[DFT-HSE06] beta-Si3N4 (space group P63/m, no. 176), C–vacancy defect pair (C_N–Va_N), charge +1, spin 1/2, on the N site with 3 Si at a mean 1.74 Å and the N site with 3 Si at a mean 1.74 Å, about C1 symmetry, nucleus: N with 3 Si at 1.73 to 1.74 Å, 2.89 Å from the atom with the most spin (remark: this charge is never the stable one): ¹⁴N HFC principal value Aii (lowest in magnitude) = 3.18 MHz, intermediate-magnitude principal value of the ¹⁴N hyperfine tensor = 3.21 MHz, largest-magnitude principal component of the nitrogen-14 hyperfine interaction = 6.62 MHz, core spin-polarisation contribution to the ¹⁴N Fermi contact term = -0.94 MHz